{"compound": "CuInZr", "space_group": "F4̄3m, no. 216", "method": "derived from the RPA on a second structure type (on r2SCAN's orbitals)", "absolute RPA energy difference from the ZrBeSi-type form [meV per atom]": 11}
{"compound": "half-Heusler yttrium platinum antimonide", "method": "derived from the RPA on a second structure type (on r2SCAN's orbitals)", "absolute RPA energy difference from the ZrBeSi-type form [meV per atom]": 147}
{"compound": "ZrRhAs", "space_group": "F-43m", "method": "derived from the RPA on a second structure type (on r2SCAN's orbitals)", "absolute RPA energy difference from the ZrBeSi-type form [meV per atom]": 201}